According to SevenNet-l3i5 (machine-learned potential), the (0 0 1) face of orthorhombic PtSi in No. 62 (5.9 Å film) has a specific surface energy of 1.25 J/m^2. According to PBE, the (001) surface of rock-salt RbF in Fm-3m (14.4 Å film) has a specific surface energy of 0.15 J/m^2. At the MACE-MPA-0 (machine-learned potential) level, the (11-20) face of EuGaAl2As in No. 156 (6.3 Å film) shows a specific surface energy of 0.66 J/m^2. At the optB88-vdW level, the (11-20) face of MgZr in No. 166 (10.6 Å film) (remark: doubtful: it includes the strain energy of another functional's geometry) shows a specific surface energy of 1.38 J/m^2. According to rigid-ion Morse (force field), the (010) surface of Mg5ZnO6 in Cmmm (6.3 Å film) has a specific surface energy of 1.10 J/m^2. As measured, NbC (Fm-3m) has a mean surface energy of 2.35 J/m². According to PBEsol, the (0 0 1) face of rock-salt NbC (8.9 Å film) has a specific surface energy of 1.70 J/m^2. According to PBEsol, the (1 0 0) face of PbCdSe2 in No. 31 (6.1 Å film) has a specific surface energy of 0.58 J/m^2. At the PET-MAD-S 1.6 (machine-learned potential) level, the (001) surface of tetragonal BaO2 in I4/mmm (13.8 Å film) shows a specific surface energy of 0.35 J/m^2.